First-principles data

r2SCAN on HSE06 geometries predicts that the S-H pair (S_As–H_i) in zinc-blende GaAs (No. 216) (charge +1, spin 1/2, about C3v symmetry, nucleus: As with 4 Ga at 2.42 to 2.45 Å, 4.57 Å from the atom with the most spin, mean of 3 alike) (remark: this charge is never the stable one) has a quadrupole coupling eQVzz/h of ⁷⁵As of 7.31 MHz and a net spin on the atom (in its Voronoi cell) of 0.041 electrons.